Calculated properties

formula  symmetry  case  functional  remark  result
Ga$_{2}$V$_{2}$O$_{7}$(110) surface  C2/m, No. 12  thickness t = 4.9 Å  r²SCAN  -  mean nearest-neighbor separation 1.803 angstrom; slab thickness between the outermost nuclei 3.979 angstrom; minimum atomic pair distance r$_{min}$ 1.728 angstrom
PdAl  P2$_{1}$3, No. 198  Co substitutional on Pd (Co$_{Pd}$), 1 out of 16  HSE06  -  energy of substitution 2.20 eV
Sc$_{2}$Pt$_{9}$Ni  P4/mmm, No. 123  -  PBEsol+DMFT  -  largest paramagnetic-state d-shell local moment at long times 0.446 μ_B; largest equal-time local magnetic moment of any d shell 1.044 μ_B
NiCu$_{5}$Al$_{2}$  P4/mmm, No. 123  neutral Cu antisite on the Al site (Cu$_{Al}$) (next to 8 Cu and 4 Ni), 32-atom host supercell, chemical potentials taken from the elemental phases  PET-OMAD-S (machine-learned potential)  -  formation energy E$_{f}$ 1.34 eV
Mn$_{6}$CoPt  P4/mmm, No. 123  neutral Pt antisite on the Co site (Pt$_{Co}$), supercell of 32 atoms  r²SCAN  doubtful: the cells may be in different spin or electronic states, so their differences needn't come from the stated change  DOS within ~0.4 eV of E$_{F}$ 0.839 states/eV per atom; spin polarization near the Fermi level 11.62 %; total magnetization of the cell 50.32 μ_B; highest spin magnetic moment among all atomic sites 3.131 μ_B
CoPd$_{2}$(100) surface  C2/m, No. 12  thickness t = 14.5 Å  HSE06  -  calculated band gap 0.00 eV
rock salt HfN  Fm$\bar{3}$m, No. 225  Lu substitutional on Hf (Lu$_{Hf}$), 1 out of 27  GGA-PBEsol  doubtful: two programs disagree under PBEsol  energy of substitution -0.25 eV
Y4AuCu2Zn  R-3m  (10-10) surface, 7.1 Å film  PET-OMAD-S (machine-learned potential)  -  E$_{surf}$ 1.15 J/m^2
Y2ScCu3  P4/mmm  -  r2SCAN+rVV10  -  DOS within ~0.4 eV of E$_{F}$ 0.665 states/eV per atom
AlGa$_{5}$N$_{5}$P  P1, No. 1  -  HSE06  -  average bond length from Ga to its 3 closest atoms 1.980 angstrom
MgZr$_{2}$Au$_{3}$(101) surface  P4/mmm, No. 123  thickness t = 11.9 Å  r²SCAN  -  E$_{vac}$ − E$_{F}$ 3.93 eV
Rh$_{2}$AgSn$_{4}$  R$\bar{3}$m, No. 166  Fe substitutional on Rh (Fe$_{Rh}$), 1 out of 8  r²SCAN  -  DOS within ~0.4 eV of E$_{F}$ 0.404 states/eV per atom; spin polarization near the Fermi level -3.96 %; highest spin magnetic moment among all atomic sites 2.473 μ_B